- α-cristobalite SiO$_2$(101) with 4.9 F atoms per nm², ligand transfer F* + CF3COOH → CF3COO* + HF, which hands CF3COO to a top Si atom (originally bonded to 3 O and 1 F), simulation cell with a 1.63 nm² cross-section parallel to the surface: r2SCAN+rVV10 (remark: this method missed its lab check on barriers) activation barrier (from the adsorbed state) 1.19 eV, transition-state energy (relative to the separated reactants) 0.66 eV, reverse barrier (from the adsorbed products) 0.06 eV, overall barrier (largest rise from any state to a later one, desorption included) 1.19 eV